Simulation summary

Crystal	Space group	Case	Theory	Result
intermetallic FeCoNi2	R-3m	-1.5% biaxial strain in the (0001) plane	LDA (VWN)	density of states N(E) averaged over approximately EF ± 0.2 eV 1.135 states/eV per atom; average vF 2.987 10⁵ m/s; spin polarization near the Fermi level -52.77 %; largest single-site spin moment (m_max) 2.129 Bohr magnetons
WTeO3Se3	Cmm2	-	PBE	density of states N(E) averaged over approximately EF ± 0.2 eV 0.604 states/eV per atom
ordered Pt3Ge0.5Si0.5	P4/mmm	at 1.5 GPa	PBEsol	density of states N(E) averaged over approximately EF ± 0.2 eV 0.364 states/eV per atom
cadmium magnesium nitride (Cd2MgN2)	I4/mmm	-	PBEsol	density of states N(E) averaged over approximately EF ± 0.2 eV 0.267 states/eV per atom